{"compound": "TaNbWCo9", "space_group": "R3m", "method": "PET-OMat-S (machine-learned potential)", "bulk modulus [GPa]": 228}